Simulation summary

Compound & Space group & Method & Calculated bandgap [eV] \\
\hline
CaMgPH & P6$_3$mc & GLLB-SC & 2.97 \\
La$_2$Y$_2$O$_4$I$_3$Br & I4mm & evGW0@PBEsol & 5.64 \\